Crystal  System  Functional  Remark  Initial-state energy relative to the isolated neutral site and gas-phase H₂S [eV]
regular Si-Si bond near the SiO₂/Si(001) interface (model 3)  1.6 Å into the Si from interface 1, total charge 0, reaction: Si-Si + H2S → Si-SH + H-Si  RPBE  one path at one site in one model; an end point may not be fully relaxed; not checked against measurements  1.64